Sr3Mg4Sn4 in Immm was studied in r²SCAN, where its sunlight absorbed by an opaque piece equals 49 %, its daylight through a 10 nm film equals 12 %, its width of hyperbolic range equals 0.11 eV and its mean interband ε2 from 800 to 2500 nm equals 4.8.

SrCu2OSe in Cmcm was studied in r²SCAN, where its sunlight absorbed by an opaque piece equals 71 %, its daylight through a 10 nm film equals 52 %, its width of hyperbolic range equals 0.00 eV and its mean interband ε2 from 800 to 2500 nm equals 3.5.

Within r²SCAN, tantalum dioxide in Pbca is found to have a sunlight absorbed by an opaque piece of 65 %, a daylight through a 10 nm film of 41 %, a width of hyperbolic range of 0.00 eV and a mean interband ε2 from 800 to 2500 nm of 2.6.

Within r²SCAN, Sr2Sc2Si2O in I4/mmm is found to have a sunlight absorbed by an opaque piece of 59 %, a daylight through a 10 nm film of 38 %, a width of hyperbolic range of 0.00 eV and a mean interband ε2 from 800 to 2500 nm of 14.

half-Heusler HfIrBi in F-43m was studied in r²SCAN, where its sunlight absorbed by an opaque piece equals 58 %, its daylight through a 10 nm film equals 30 % and its mean interband ε2 from 800 to 2500 nm equals 5.1.

Within r2SCAN+rVV10, Ac2GeTe in R-3m is found to have a sunlight absorbed by an opaque piece of 66 %, a daylight through a 10 nm film of 54 %, a width of hyperbolic range of 0.00 eV and a mean interband ε2 from 800 to 2500 nm of 10.

Within r²SCAN, ZrMoSb4 in Cm is found to have a sunlight absorbed by an opaque piece of 49 %, a daylight through a 10 nm film of 18 %, a width of hyperbolic range of 0.00 eV and a mean interband ε2 from 800 to 2500 nm of 20.

Within r2SCAN+rVV10, stannite Cu2HgGeTe4 in I-42m is found to have a sunlight absorbed by an opaque piece of 62 %, a daylight through a 10 nm film of 44 %, a width of hyperbolic range of 0.00 eV and a mean interband ε2 from 800 to 2500 nm of 9.6.

Within r2SCAN+rVV10, Sr2ZnAs2 in P-6m2 is found to have a sunlight absorbed by an opaque piece of 67 %, a daylight through a 10 nm film of 48 %, a width of hyperbolic range of 0.00 eV and a mean interband ε2 from 800 to 2500 nm of 5.7.

LuRhPo in F-43m was studied in r²SCAN, where its sunlight absorbed by an opaque piece equals 60 %, its daylight through a 10 nm film equals 33 % and its mean interband ε2 from 800 to 2500 nm equals 9.1.

La4Sb3As in Cmmm was studied in r2SCAN+rVV10, where its sunlight absorbed by an opaque piece equals 62 %, its daylight through a 10 nm film equals 42 %, its width of hyperbolic range equals 0.00 eV and its mean interband ε2 from 800 to 2500 nm equals 11.

BaSn2As2 in R-3m was studied in r2SCAN+rVV10, where its sunlight absorbed by an opaque piece equals 52 %, its daylight through a 10 nm film equals 18 %, its width of hyperbolic range equals 0.00 eV and its mean interband ε2 from 800 to 2500 nm equals 8.8.